Computed values

Formula  Space group  Case  Functional  a-axis lattice constant [Å]  Lattice parameter c [Å]  Crystal density [g/cm3]  Average nearest-neighbor distance [Å]  Shortest bond length from Hf to its first coordination sphere [Å]  Maximum first-shell Hf–neighbour separation r_max [Å]
Cs2HfBr5I  I4mm  +1% uniaxial strain along [110]  r²SCAN  7.924  11.09  4.631  2.935  2.609  2.875